Computed values

Formula  Space group  System  Theory  Remark  Result
tetragonal (P42/nmc) Hf0.5Zr0.5O2 with Al on 12.5% of the cation sites and compensating vacancies on 3.12% of the O sites  -  clamped to the polar phase's (001) plane at -2% biaxial strain, in its own lowest orientation, one quasi-random Hf14Zr14Al4O62 cell  r2SCAN+rVV10  not checked against measurements; the tetragonal cell is distorted, and is tetragonal only on average  shortest edge of the pseudocubic cell 4.897 Å; middle edge of the pseudocubic cell 5.124 Å; longest edge of the pseudocubic cell 5.170 Å
zinc-blende aluminium arsenide  F-43m  point defect O_As, -1 charge state, O displaced from the lattice site on relaxation, without phonon–carrier scattering  PBEsol (partly with r2SCAN force constants) + T-matrix and Boltzmann transport  the same calculation in r2SCAN missed its lab check on dopants that give free carriers; the defect's scattering is probably a little low  lattice thermal conductivity at 300 K (1e17 defects/cm³) 70.4 W/(m K); lattice thermal conductivity at 300 K (1e18 defects/cm³) 68.7 W/(m K); lattice thermal conductivity at 300 K (1e19 defects/cm³) 56.9 W/(m K); lattice thermal conductivity at 300 K (1e20 defects/cm³) 27.4 W/(m K); lattice thermal conductivity at 300 K (1e21 defects/cm³) 9.35 W/(m K)
gas-phase dissociative electron attachment e⁻ + BF3(SMe2) → BF2(SMe2) + F⁻  -  -  ωB97M-V//ωB97X-D3(BJ)  not checked against measurements  thermochemical threshold energy at 0 K 3.94 eV
isolated neutral Ar–K atom pair  -  pair energy minus the sum of the isolated-atom energies, lowest state found  scalar-relativistic r2SCAN  not checked against measurements  interaction energy (0.15 Å apart) 11829.2 eV; interaction energy (0.2 Å apart) 6799.3 eV; interaction energy (0.25 Å apart) 4357.7 eV; interaction energy (0.3 Å apart) 2971.0 eV; interaction energy (0.35 Å apart) 2045.2 eV; interaction energy (0.4 Å apart) 1455.2 eV
clean Si(001)-(2×1) with rebonded SB steps  -  reaction Si3H8(g) → SiH(SiH3)2* + H* (dissociative adsorption) at two neighbouring rebonded atoms at a step's foot (bare Si and bare Si), 4.73 nm² simulation cell  RPBE//r2SCAN+rVV10  not checked against measurements; a structure isn't fully relaxed; its electronic state is in doubt; other bonds change too; the steps were kept buckled, though a level form with spins is lower in some methods  reaction energy (from the separated reactants to the product) -1.74 eV
amorphous In-Ga-Zn-O (In:Ga:Zn = 5:1:3)  -  O atom (bonded to 2 In and 1 Ga; 2.86 Å from the defect) at interstitial H (charge -1; as H on metal; nearest metals In at 2.0 Å, In at 2.1 Å, In at 2.3 Å, Zn at 2.8 Å and Ga at 3.4 Å)  LAK on r2SCAN geometries  such values missed their lab check; a learned potential made the glass; usually not the lowest form at this charge  quadrupole coupling C_Q of ¹⁷O 4.94 MHz
bare α-Al2O3(0001)  -  reaction H2 → H* + H* (dissociative adsorption), 1.37 nm² cell  RPBE//r2SCAN+rVV10  r2SCAN+rVV10 missed its lab check on barriers  activation barrier (from the adsorbed state) 0.76 eV; transition-state energy (relative to the separated reactants) 0.72 eV; reverse barrier 1.04 eV
freestanding (111)-oriented cubic Fm-3m HfO2 thin film with a thickness of 5 cation layers  -  in-plane lattice relaxed, with areas as cut, bare, held to its symmetry  PBEsol on r2SCAN+rVV10 geometries  not checked against measurements; keeps its phase only while its symmetry is held  surface energy (mean of both faces) 0.9 J/m2; energy relative to the bulk monoclinic (P21/c) phase 452.5 meV per cation; magnitude of the difference between its faces' vacuum levels 0.00 eV
NbF* dissociation to Nb* and F* on the Si-terminated NbSi2(10-12) surface  -  -  rev-vdW-DF2  this method puts whole depositions too far uphill; the surface itself rearranges  reaction energy (each species adsorbed separately) 0.86 eV
CCHCH2CO* + O* → CCHCHCO* + OH* on Ru(0001)  -  -  rev-vdW-DF2  not checked against measurements  reaction energy (each species adsorbed separately) 0.28 eV
amorphous oxide of In and Zn in the atomic ratio 5:1  -  Zn atom (bonded to 5 O; 3.80 Å from the defect) at an O vacancy (charge +2; the missing O was bonded to 4 In; nearest metals In at 2.1 Å, In at 2.2 Å, In at 2.4 Å, In at 2.8 Å and In at 3.6 Å)  LAK on r2SCAN geometries  such values missed their lab check; a learned potential made the glass  quadrupole coupling C_Q of ⁶⁷Zn 30.4 MHz
amorphous SiO2 surface bearing 4.1 OH groups per nm²  -  full inhibitor layer of pyrrole (bound by pyrrole + OH* → C4H4N* + H2O), grafting density 2.8 molecules/nm², 1.45 nm² simulation cell  r2SCAN+rVV10  one patch of a glass that a learned potential made; the full layer is unfavourable at 200 °C and 100 Pa; the slab has a lower form; this layer may not form  diameter of the widest opening once the most weakly held molecule is removed 6.9 Å; fraction of the surface covered by the molecules' van der Waals spheres 0.57; diameter of the widest opening 4.4 Å; mean height of the molecules' top atoms above the surface 2.8 Å